Calculated properties

## ZnCoGe2O6 in P21/c
r2SCAN+U shifted to the HSE06 gap results
RI at 589 nm (37° from the c axis): 1.88
index of refraction for b-polarized light (589 nm): 1.90
589 nm refractive index along an indicatrix axis inclined at 24° to a: 1.91

## Rb2CoPdCl6 in R-3m
r2SCAN+U shifted to the HSE06 gap results
ordinary index no at 589 nm (E ⊥ c): 2.13
c-axis refractive index at 589 nm: 2.14

## Pb2AuI7 in P-1
r2SCAN+rVV10 shifted to the HSE06 gap results
RI at 589 nm (39° from the c axis): 2.44
refractive index for 589 nm light polarised at an angle of 45° to the b-axis: 2.70
refractive index for 589 nm light polarised at an angle of 48° to the b-axis: 3.54

## SrPu(PO4)2 in C2/m
r2SCAN shifted to the HSE06 gap results
index of refraction for b-polarized light (589 nm): 1.74
589 nm refractive index along an indicatrix axis inclined at 22° to a: 1.75
RI at 589 nm (24° from the c axis): 1.80

## C7H13Cl2Mo2NO6 in P-1
r2SCAN+rVV10 shifted to the HSE06 gap results
n(589 nm, E nearly ⊥ ac): 1.76
589 nm refractive index along an indicatrix axis inclined at 32° to a: 1.94
RI at 589 nm (53° from the c axis): 2.12

## Na4CuAuAs2 in C2/m
r2SCAN shifted to the HSE06 gap results
refractive index n for 589 nm light polarised normal to (001): 1.63
index of refraction for b-polarized light (589 nm): 2.94
a-axis refractive index at 589 nm: 3.95

## Sr2ScAlO5 in Cmc21
r2SCAN shifted to the HSE06 gap results
a-axis refractive index at 589 nm: 1.86
index of refraction for b-polarized light (589 nm): 1.85
c-axis refractive index at 589 nm: 1.82

## Ba2P7Br in P21/m
r2SCAN+rVV10 shifted to the HSE06 gap results
RI at 589 nm (14° from the c axis): 2.85
589 nm refractive index along an indicatrix axis inclined at 19° to a: 2.90
index of refraction for b-polarized light (589 nm): 2.94

## Ba3As2 in R-3c
r2SCAN+rVV10 shifted to the HSE06 gap results
ordinary index no at 589 nm (E ⊥ c): 3.28
c-axis refractive index at 589 nm: 4.05

## K4HCl3 in Cmmm
r2SCAN+rVV10 shifted to the HSE06 gap results
a-axis refractive index at 589 nm: 1.57
index of refraction for b-polarized light (589 nm): 1.57
c-axis refractive index at 589 nm: 1.58

## CsCuHgSe2 in Cmme
r2SCAN+rVV10 shifted to the HSE06 gap results
a-axis refractive index at 589 nm: 2.72
index of refraction for b-polarized light (589 nm): 2.61
c-axis refractive index at 589 nm: 2.74

## Rb3SmY2Se6 in C2/m
r2SCAN+rVV10 shifted to the HSE06 gap results
refractive index n for 589 nm light polarised normal to (001): 2.30
index of refraction for b-polarized light (589 nm): 2.44
a-axis refractive index at 589 nm: 2.44

## Li7PaSe6 in R3
r2SCAN shifted to the HSE06 gap results
ordinary index no at 589 nm (E ⊥ c): 2.37
c-axis refractive index at 589 nm: 2.43

## C10H8N6O7 in P-1
r2SCAN+rVV10 shifted to the HSE06 gap results
refractive index for 589 nm light polarised at an angle of 40° to the b-axis: 1.55
RI at 589 nm (15° from the c axis): 2.16
589 nm refractive index along an indicatrix axis inclined at 34° to a: 2.33

## AcIBrF in R3m
r2SCAN shifted to the HSE06 gap + spin-orbit coupling results
ordinary index no at 589 nm (E ⊥ c): 1.96
c-axis refractive index at 589 nm: 1.99

## Ba2SrAs2 in P21/c
r2SCAN+rVV10 shifted to the HSE06 gap results
index of refraction for b-polarized light (589 nm): 3.54
589 nm refractive index along an indicatrix axis inclined at 17° to a: 3.55
RI at 589 nm (12° from the c axis): 3.65